Calculated properties

1. monoclinic Ga2GeO5 (C2/m, no. 12), compare: mixture: LDA LDA equilibrium volume 11.33 Å³ per atom, LDA-calculated formation enthalpy ΔHf at 0 K -2.089 eV/atom
2. orthorhombic HoTiO3 (Pnma, no. 62), compare: elements: LDA (remark: 4f levels left out) LDA equilibrium volume 10.81 Å³ per atom, LDA-calculated formation enthalpy ΔHf at 0 K -3.618 eV/atom
3. trigonal CuZr3Te6 (P31m, no. 157), compare: mixture: LDA LDA equilibrium volume 25.80 Å³ per atom, LDA-calculated formation enthalpy ΔHf at 0 K -0.781 eV/atom
4. NaCl-type ThC, compare: elements: LDA LDA equilibrium volume 18.24 Å³ per atom, LDA-calculated formation enthalpy ΔHf at 0 K -0.237 eV/atom [measured: formation enthalpy = -123.8 kJ/mol (face-centred cubic, 298 K)]